Calculations on Rh2Pd3 [R-3m] with PET-OMat-S (machine-learned potential) yield a bulk elastic modulus of 184 GPa.
With PBEsol, we obtain for Fe5Ni3 [Cmmm] a DOS within ~0.4 eV of EF of 1.170 states/eV per atom, a spin polarization near the Fermi level of -11.26 % and a largest single-site spin moment (m_max) of 2.448 μB.
Calculations on NaBC [P-6m2] with GAM yield a bulk elastic modulus of 135 GPa.
Calculations on the (010) face of InAl3P2As2 [Cm] (t_film = 4.0 Å) with HSE06 yield a calculated band gap of 2.72 eV.